Crystal & Symmetry & Case & Functional & Result \\
\hline
Sr$_2$NbO$_3$N & Cc & - & the Bethe-Salpeter equation (on r²SCAN's bands) & BSE-calculated electron–hole binding energy of the lowest-lying spin-singlet exciton 0.568 eV; splitting between the lowest singlet and the lowest bright exciton 0.000 meV; energy of the first non-dark singlet exciton relative to the lowest singlet 0.000 meV; total oscillator strength of the first bright excitonic transition 0.11 per nm³; first bright exciton's oscillator strength in its most strongly absorbed polarisation 0.3 per nm³; singlet–triplet exchange splitting of the lowest exciton 111.5 meV \\
La$_2$GeI$_2$ & R-3m & temperature: 300 & Boltzmann equation in PET-MAD, on a structure that the potential relaxed and DFT didn't & MLIP-BTE ⟨κ$_{lat}$⟩ at room temperature 3.06 W/m-K; phonon thermal conductivity in the direction of highest conductivity at room temperature from Boltzmann transport calculations with an ML potential 4.47 W/m-K; lattice thermal conductivity along the least conductive direction at room temperature (BTE, machine-learned potential) 0.24 W/m-K; ratio of κ$_L$ along the most conductive direction to that along the least conductive at room temperature (Boltzmann transport, ML interatomic potential) 18.89; directionally averaged lattice thermal conductivity κ$_L$ of the isotopically pure crystal at room temperature from the phonon BTE with an ML potential 3.07 W/m-K; average phonon linewidth as a percentage of frequency at room temperature from a BTE calculation with a machine learning potential (MLP) 1.3 % \\